Simulation summary

| crystal | case | functional | remark | relative energy of the initial state (zero: separated neutral dangling bond and HF gas molecule) [eV] | energy change from the isolated neutral dangling bond and gaseous HF to the final state [eV] | reaction energy from isolated reactants to isolated products [eV] |
|---|---|---|---|---|---|---|
| a Si dangling bond (backed by two Ge and one Si) near the interface of HfO2/SiO2 on Si0.75Ge0.25(001) strained to Si | 0.6 Å into the Si0.75Ge0.25 from interface 4, the lower (001) face of Si0.75Ge0.25 against SiO2, total charge 0, reaction: Si• + HF → Si-F + H | HISS | one path at one site in one model; the released atom ends up bonded, not free; not checked against measurements | -0.07 | -0.02 | 0.46 |
| a Si dangling bond (backed by three C) near the interface of SiO2 on the polar faces of 4H-SiC | 0.8 Å into the 4H-SiC from interface 1, the Si face, (0001), of 4H-SiC against SiO2, total charge 0, reaction: Si• + HF → Si-F + H | r²SCAN+rVV10 | one path at one site in one model; the released atom ends up bonded, not free; not checked against measurements | -0.59 | -2.37 | -0.16 |